Q: What does r²SCAN+rVV10 give for the rhombohedral LiRhO2(10-14)/tetragonal lead titanate (210) interface?
A: The shortest distance across the interface is 1.94 Å and the interface dipole is -0.42 eV.

Q: What does r²SCAN+rVV10 with HSE06 band edges give for a ZrSi2-type hafnium digermanide (010)/stannite Cu2CdGeTe4(001) Schottky contact (remark: this method failed a lab check: a barrier's change between two metals on one substrate)?
A: The electron barrier height is 0.35 eV and the hole barrier height is 0.18 eV.

Task: estimate the r²SCAN+rVV10 result for a vertical In2Se3-tet/SiH heterostructure of monolayers.
Answer: E_bind 7.97 meV/Å², interfacial distance 2.781 Å and interface dipole -0.003 eV

Q: What does r²SCAN with hybrid band edges give for the interface between a-Ta0.8Zr0.2O2.4 and silicon (remark: a learned potential made the glass; this method failed its lab check)?
A: The electron barrier from Si into Ta0.8Zr0.2O2.4 is 0.73 eV and the hole barrier from Si into Ta0.8Zr0.2O2.4 is 3.716 eV.

Task: estimate the r²SCAN+rVV10 result for the orthorhombic ruthenium diphosphide (010)/benitoite-type BaTiSi3O9(11-20) interface.
Answer: shortest distance across the interface 1.59 Å

Q: What does r²SCAN+rVV10 with HSE06 band edges give for P-6m2 MoC(10-10) on Pna21 BiInO3(010) (remark: this method failed a lab check: a barrier's change between two metals on one substrate)?
A: The hole barrier height is 2.20 eV.

Q: What does r2SCAN meta-GGA give for an YIn3 contact to aluminum antimonide (001)?
A: The interface energy is -0.08 J/m2.

Task: estimate the HSE06 + SOC result for the indium antimonide/InxGa1−xSb (x = 0.875) interface on a (001) InSb substrate (remark: a layer has next to no gap).
Answer: electron barrier from InSb into In0.875Ga0.125Sb -0.064 eV, hole barrier from InSb into In0.875Ga0.125Sb -0.037 eV, calculated band gap of InSb 0.077 eV and calculated band gap of In0.875Ga0.125Sb -0.024 eV